Simulation summary

Q: What does WC give for Fe2Ga (space group I4/mcm)?
A: The net spin moment is 1.54 μB per atom.

Task: estimate the HSE06 result for CoPt3O6 (space group Cmmm, orthorhombic) (remark: not the ground state).
Answer: net spin moment 0.30 μB per atom